At the WC level, the (10-10) facet of W2Co3Ni3 intermetallic [R32] (5.8 Å film) shows a magnetic moment per atom of 0.39 μB/atom.
According to DFT (r2SCAN), Ga2Al3Sb2P3 [Cm] has an E_form of -0.46 eV per atom.
According to DFT (r2SCAN), CaRh2GeP [I4mm] has a density of states N(E) averaged over approximately EF ± 0.4 eV of 0.471 states/eV per atom.
At the rVV10 level, WReS2Te2 [Cm] shows a volume of 22.5 Å^3/atom.
According to DFT (PBEsol), Ni substituting for Ge in A15 Mo3Ge [Pm-3n] (1 in 8) has a density of states N(E) averaged over approximately EF ± 0.4 eV of 0.508 states/eV per atom.
At the DFT (r2SCAN) level, a slab model of the (11-20) surface of BaAg2Al intermetallic (about 11 Å thick (on the ordered crystal's own axes), with Li for the outermost Ag) shows an electron work function of 2.99 eV.
At the hybrid DFT (HSE06) level, Mg4Ag2Au4InHg [P2/m] shows a density of states N(E) averaged over approximately EF ± 0.4 eV of 0.222 states/eV per atom and a ΔH_mix relative to Mg4Ag6InHg (P2/m) and Mg4Au6InHg (P2/m) of -34.78 meV/atom.
At the r²SCAN+D3(BJ) level, magnesium vanadium iodide (Mg2VI6) [P-31m] (remark: doubtful) shows an electron band mass of 1.63 m0.
According to SCAN+rVV10, Ba_{i}^{0} in barium scandium oxide (Ba3Sc2O7) [I4/mmm] (24-atom cell) has a density of states N(E) averaged over approximately EF ± 0.4 eV of 0.793 states/eV per atom.
According to mTASK, LuMoO4Cl(001) [P-1] (13.0 Å film) has a theoretical energy band gap of 3.68 eV.
According to DFT (PBEsol), the (100) facet of W3Mo intermetallic [I4/mmm] (4.5 Å film) has a surface energy γ of 3.31 J/m2.
At the PBEsol+DMFT level, Cr substituting for V in ZrVN2 [I41/amd] (1 in 8) (remark: not the ground state) shows a largest paramagnetic-state d-shell local moment at long times of 2.655 μ_B and an instantaneous d-shell moment (maximum over sites) of 2.899 μ_B.
According to DFT (r2SCAN), Co2WSi3 [P-4m2] has a lattice parameter a of 3.846 Å and a unit-cell parameter c of 5.432 Å.
According to DFT (PBEsol), the (010) facet of SrAg2GaSn intermetallic [Imm2] (6.7 Å film) (remark: doubtful) has a density of states N(E) averaged over approximately EF ± 0.2 eV of 0.420 states/eV per atom.
At the r²SCAN+rVV10 level, TaNbI6Br2 [C2] shows a volume of 34.3 Å^3/atom.
At the r²SCAN+SOC level, cesium potassium hydride (CsK4H5) [C2/m] shows a volume of 24.6 Å^3/atom.